Calculated properties

| compound | system | functional | remark | IR intensity per cell with the field normal to the surface [km/mol] |
|---|---|---|---|---|
| (101)-oriented alpha-cristobalite SiO2 with 4.9 Q3 Si-OH surface sites per nm² | band of the bend of CH bonded to two C and Ru (mixed with the C-C stretch of CH bonded to two C and Ru; wag of CH2 bonded to two C; the highest in wavenumber of 8 such; 2 modes per cell) at the reacting site after the step Ru(chd)(CO)3 → Ru(chd)(CO)2* + CO (chd = 1,3-cyclohexadiene), cell area 1.6 nm² | rev-vdW-DF2 | not checked against measurements; the product may have lower forms | 3.5 |